First-principles data

rev-vdW-DF2 run on Rh(PF3)3/RhSi(011) (MnP-type, Si-terminated, axes b < a < c) finished: smallest bond length between Rh of the adsorbate and Si of the surface = 2.49 Å, shortest bond from adsorbate Rh to surface Rh = 2.92 Å, longest intra-adsorbate Rh-P bond length = 2.24 Å, longest intra-adsorbate F-P bond length = 1.59 Å
rev-vdW-DF2 run on Rh(CH3C(O)CHC(CH2)O)(acac)2 adsorbed on Rh(111) precovered with 15.9 Si per nm², 1.57 nm² cell, acac: acetylacetonate finished: smallest bond length between Rh of the adsorbate and Si of the surface = 2.23 Å, smallest bond length between C of the adsorbate and Si of the surface = 1.96 Å, smallest bond length between O of the adsorbate and Si of the surface = 1.66 Å, maximum C–C bond distance in the adsorbate = 1.53 Å, longest intra-adsorbate C-O bond length = 1.45 Å, longest intra-adsorbate Rh-O bond length = 2.35 Å